{"compound": "In₂AlGaP₃As", "space_group": "Cm, no. 8", "system": "-0.5% (010) biaxial strain", "method": "PBEsol", "minimum optical phonon frequency ω_min at the Γ point (imaginary modes negative) [cm-1]": 59.99}
{"compound": "TlVOBr₃Cl", "space_group": "P1, no. 1", "method": "LDA", "bulk modulus [GPa]": 28}